Calculated properties

Ti₂PtGa₃ in P6₃/mmc by r2SCAN -> magnetic moment at the Ga site 0.00 μ_B
Ga₂UBr₈ in C2/m by r2SCAN+rVV10 -> magnetic moment at the U site 1.96 μ_B